Calculated properties

crystal & symmetry & case & functional & remark & surface energy σ [J/m2] \\
\hline
(0 1 0)-oriented PdIrSi2 surface & Pmc21 & slab thickness = 18.2 Å & DFT (PBEsol) & - & 2.09 \\
(1 1 0)-oriented PdPtZrMg surface & F-43m & slab thickness = 13.7 Å & PET-OMAD-S (machine-learned potential) & - & 1.35 \\
(11-20)-oriented AlSr surface & R-3m & slab thickness = 11.2 Å & r2SCAN meta-GGA & - & 0.73 \\
Cs2PdI2Cl4 & I4/mmm & (100) surface, 8.0 Å film & PET-OMat-S (machine-learned potential) & - & 0.07 \\
Cs2SrZn2S4 & C2/m & (110) surface, 11.8 Å film & DFT (PBEsol) & - & 0.38 \\
(1 1 0)-oriented GaPt2Ti2Sb surface & I-42d & slab thickness = 6.4 Å & r2SCAN meta-GGA & - & 1.81 \\
(1 0 0)-oriented MoNb5Ti2 surface & I4/mmm & slab thickness = 4.6 Å & PET-MAD-S 1.6 (machine-learned potential) & - & 2.24 \\
YSc4 & I4/m & (110) surface, 20.7 Å film & WC & doubtful: it includes the strain energy of another functional's geometry & 1.31 \\